First-principles data

When PmNiSi3 (I4mm, #107) is calculated with r2SCAN, the area fraction of {001} facets in the Wulff shape is 0.1 %.
When AgCd2AlTe4 (I-42m, #121) is calculated with r2SCAN+rVV10, the area fraction of {001} facets in the Wulff shape is 6.7 %.
When Ba3Cu2O6 (I4/mmm, #139) is calculated with r2SCAN, the area fraction of {001} facets in the Wulff shape is 39.9 %.
We ran r2SCAN+rVV10 on chalcopyrite AgInTe2 and found that its area fraction of {001} facets in the Wulff shape is 0.0 %.